Calculated properties

- gas-phase reaction LaCp2(OiPr) → LaCp2 + OiPr: PBE0-D3(BJ) d_reactant(La-O), leaving ligand 2.128 Å, Wiberg-Mayer bond order to the leaving group (total) 1.06, relaxed force constant of the cleaved bond, before cleavage 242 N/m, Bader charge of the leaving ligand in the reactant -0.70 e, De to unrelaxed fragments 475 kJ mol⁻¹